compound, symmetry, functional, avg. NN distance at the Sn site (4 neighbors) [Å]
ordered Ge0.5Sn0.5O2, "P21/m, monoclinic", DFT (PBEsol), 2.020
ordered Sn0.5Si0.5O2, "P2, monoclinic", DFT (PBEsol), 1.938
ordered Ge0.875Sn0.125, "Cm, monoclinic", DFT (PBEsol), 2.589
HfSnO4, P21/m, DFT (PBE), 2.083